First-principles data

TiWPtAl3 [Amm2], -3% uniaxial strain along [010] | HSE06 hybrid DFT | calculated band gap 0.00 eV
Cd4S3Te [#8] | DFT-LDA | calculated band gap 0.25 eV
Al2InN3 [#119] | ωB97X | calculated band gap 8.09 eV
cubic perovskite O3RbTa | DD-r2SCANH | calculated band gap 3.97 eV
Cu2GeMgSe4 [#121], uniaxial strain ε = -1.5% along [001] | rSCAN | calculated band gap 0.48 eV
Ag2La3LiO6 [#12] | DSH | calculated band gap 5.42 eV
MoSiV2 [#131] | LAK | calculated band gap 0.00 eV
HfV2C [Cmmm], on the lattice of HfTi2C | HSE06 hybrid DFT | calculated band gap 0.00 eV